First-principles data

With LAK on r2SCAN geometries, we obtain for an In atom (with a share of the trapped electrons; neighbours O at 2.19, 2.21, 2.31 and 2.31 Å; nearest metal In at 2.83 Å; 3.45 Å from the defect) at interstitial H (charge -1; as a hydroxyl; nearest metals Ga at 2.5 Å, In at 2.7 Å, Zn at 3.0 Å, In at 3.4 Å and In at 3.5 Å) in InGaZnO4 (amorphous, quench rate = 270 K/ps) (remark: such values missed their lab check, which had only other elements; a learned potential made the glass; it may ionize in a larger cell; metals trap two of the electrons, and in HSE06 such forms are almost never as stable as charge +1; the sign means little, as η is near 1) a quadrupole coupling C_Q of ¹¹⁵In of -207 MHz and a field-gradient asymmetry η of 0.81.